Calculated properties

PET-OMAD-S (machine-learned potential) gives Ga3Al2N4Sb (space group R3m) a formation energy of -0.74 eV atom⁻¹.
optB86b-vdW gives cubic ScPdCuSn (space group F-43m) an average volume per atom of 16.9 Å³/atom.
PET-OMAD-S (machine-learned potential) gives orthorhombic Y2ZrScP2 (space group Immm) (biaxially strained by -0.8% in the (001) plane) (remark: without LO-TO splitting) a highest phonon wavenumber at q = 0 (without LO–TO splitting) of 275 1/cm.
PET-OMAD-S (machine-learned potential) gives trigonal In3GaAl2N6 (space group P3m1) (remark: without LO-TO splitting) a highest phonon wavenumber at q = 0 (without LO–TO splitting) of 765 1/cm.
DFT-PBEsol gives CrNi3Zn2 (space group P4/mmm) (remark: without LO-TO splitting) a highest phonon wavenumber at q = 0 (without LO–TO splitting) of 301 1/cm.
DFT-HSE06 gives trigonal AgCuF6 (space group P312) (+1.2% [11-20]/[1-100] shear strain) (remark: doubtful: two programs disagree under PBEsol) a nearest-neighbor distance averaged over all atoms of 1.906 angstrom, a minimum first-shell coordination distance d_min of F of 1.884 angstrom and a longest F–neighbour distance in the first coordination sphere of 2.062 angstrom.
PET-MAD-S 1.6 (machine-learned potential) predicts that tetragonal ScTiZr6Cu4 (space group I4mm) has a S-wave velocity of the polycrystalline material of 2.340 km s⁻¹ and an elastic-constant Debye temperature TD of 294.2 K.
r2SCAN+rVV10 predicts that orthorhombic copper germanate (space group Pmma) ((001) plane strained biaxially by +1%, remaining dimensions unchanged) (remark: not the ground state) has a magnetization M of 0.20 μ_B/atom.